Computed values

Task: estimate the DFT (r2SCAN) result for Sc₂Hf₂C₃ in C2/m, no. 12.
Answer: Sc 3d orbital occupancy per atom 1.7, Hf 5d orbital occupancy per atom 2.8, C 2p orbital occupancy per atom 3.4 and occupied C 2p band centre relative to E_F -2.31 eV

Task: estimate the DFT (r2SCAN) result for aluminum oxide in Cmc2₁, no. 36.
Answer: Al 3p orbital occupancy per atom 0.7, Al 3p-band center vs. VBM (occupied states) -3.39 eV, O 2p orbital occupancy per atom 5.2 and O 2p-band center vs. VBM (occupied states) -2.62 eV

Task: estimate the r2SCAN+rVV10 result for C₈H₈O₂ in P2₁/c, no. 14.
Answer: C 2p orbital occupancy per atom 2.8, C 2p-band center vs. VBM (occupied states) -4.82 eV, H 1s orbital occupancy per atom 0.6, H 1s-band center vs. VBM (occupied states) -5.63 eV, O 2p orbital occupancy per atom 4.6 and O 2p-band center vs. VBM (occupied states) -4.11 eV

Task: estimate the DFT (r2SCAN) result for Sc4GaS2 in Cmcm.
Answer: S 3p orbital occupancy per atom 4.7 and occupied S 3p band centre relative to E_F -5.44 eV

Task: estimate the r2SCAN+rVV10 result for C₇H₁₄N₄O₅S in P1, no. 1.
Answer: N 2p orbital occupancy per atom 3.4, N 2p-band center vs. VBM (occupied states) -5.77 eV, S 3p orbital occupancy per atom 4.4 and S 3p-band center vs. VBM (occupied states) -1.22 eV

Task: estimate the DFT (r2SCAN) result for W5Mo in Cmmm.
Answer: W 5d orbital occupancy per atom 4.9, occupied W 5d band centre relative to E_F -3.23 eV, Mo 4d orbital occupancy per atom 5.2 and occupied Mo 4d band centre relative to E_F -3.13 eV

Q: What does DFT (r2SCAN) give for MnCu₆Au₅ in Immm, no. 71?
A: The Mn 3d orbital occupancy per atom is 5.5, the occupied Mn 3d band centre relative to E_F is -3.43 eV, the Cu 3d orbital occupancy per atom is 9.8, the occupied Cu 3d band centre relative to E_F is -2.65 eV, the Au 5d orbital occupancy per atom is 9.7 and the occupied Au 5d band centre relative to E_F is -4.99 eV.

Task: estimate the DFT (r2SCAN) result for Y₄Ga₂O in I4/mmm, no. 139.
Answer: O 2p orbital occupancy per atom 4.8 and occupied O 2p band centre relative to E_F -6.33 eV